Computed values

| Compound | Case | Functional | Remark | ¹⁷O quadrupole coupling constant (C_Q) [MHz] |
|---|---|---|---|---|
| a-InGaZnO4 obtained at a quenching rate of 3 K ps⁻¹ | O atom (bonded to 2 In and 2 Zn; 3.59 Å from the defect) at interstitial H (charge -1; as a hydroxyl; nearest metals Zn at 2.3 Å, Zn at 2.5 Å, In at 2.6 Å, In at 2.6 Å and Ga at 3.0 Å) | HSE06 on r2SCAN geometries | such values missed their lab check; a learned potential made the glass; it may ionize in a larger cell; metals trap two of the electrons, and in HSE06 such forms are almost never as stable as charge +1 | -3.49 |